Calculated properties

| Formula | System | Theory | Remark | Energy required for desorption of the etch product [eV] |
|---|---|---|---|---|
| amorphous HfO₂ with 6.7 F/nm² | reaction Hf(Me2amd)2* + 2 F* → Hf vacancy + HfF2(Me2amd)2(g) (Me2amd = N,N'-dimethylacetamidinate) at a top Hf atom (originally bonded to 5 F and 1 O), lateral cell area of 1.19 nm² | r2SCAN+rVV10 | not checked against measurements; a state may be metastable; crowded by its periodic images; one patch of a glass that a learned potential made; the surface is metastable, as it has a lower form | 4.65 |